Computed values

| Crystal | Case | Theory | Remark | no. of broken back bonds (whole cell) |
|---|---|---|---|---|
| monolayer F-terminated Si(111) (one F per top Si atom) after uptake of a further 6.9 F atoms per nm² | 1.15 nm^2 surface supercell | r2SCAN+rVV10 | a rebuilt layer, which a real surface needn't reach | 7 |